{"compound": "TiSi2", "space_group": "Cmcm", "system": "Rh solute, Δμ_i ≤ 0 and vacancy E_f ≥ 0 as the only bounds on the rich limits, no limits from other compounds", "method": "r²SCAN", "remark": "this method missed its lab check", "equilibrium activation energy Q for diffusion via Ti vacancies in the Ti-rich limit, measured from its lowest-energy site [eV]": 9.93, "activation energy for Si-vacancy-mediated diffusion at equilibrium under Ti-rich conditions, referenced to the most stable site [eV]": 1.39, "activation energy for Ti-vacancy-mediated diffusion at equilibrium under Si-rich conditions, referenced to the most stable site [eV]": 6.40, "equilibrium activation energy Q for diffusion via Si vacancies in the Si-rich limit, measured from its lowest-energy site [eV]": 2.09}
{"compound": "TiSi", "space_group": "Pnma", "system": "dissolved Mo, rich limits set by the pure elements or spontaneous vacancies, ignoring other compounds", "method": "RPBE on r2SCAN geometries", "remark": "the same calculation in r2SCAN missed its lab check", "equilibrium activation energy Q for diffusion via Ti vacancies in the Ti-rich limit, measured from its lowest-energy site [eV]": 6.45, "activation energy for Ti-vacancy-mediated diffusion at equilibrium under Si-rich conditions, referenced to the most stable site [eV]": 4.97}